formula, symmetry, system, functional, remark, result
beta-N4Si3, "P6_3/m, No. 176", "N_Si defect, spin-polarized, total moment 1 μB at charge state -2 and 0 μB at charge state -3", HSE, -, mass-weighted displacement ΔQ between the charge states (-2/-3) 2.72 amu^½ Å; largest displacement of an atom between the charge states (-2/-3) 0.50 Å
monoclinic HfO2, "P2_1/c, No. 14", "Cu_i defect, spin-polarized, total moment 1 μB at charge state +2 and 0 μB at charge state +1", HISS, -, mass-weighted displacement ΔQ between the charge states (+2/+1) 8.52 amu^½ Å; largest displacement of an atom between the charge states (+2/+1) 0.93 Å
diamond cubic Si, Fd-3m, "interstitial Zr, net spin 3 μB at charge +1 and 2 μB at charge 0", r²SCAN, the spin is unsure, mass-weighted displacement ΔQ between the charge states (+1/0) 0.71 amu^½ Å; largest displacement of an atom between the charge states (+1/0) 0.04 Å
α-GaN, -, "W_i defect, spin-polarized, total moment 1 μB at charge state +5 and 0 μB at charge state +4", HSE, an unsure charge correction, mass-weighted displacement ΔQ between the charge states (+5/+4) 1.77 amu^½ Å; largest displacement of an atom between the charge states (+5/+4) 0.11 Å